Simulation summary

With HSE, we obtain for WSn₃O₆ (P-1) a formation energy of -1.49 eV/atom.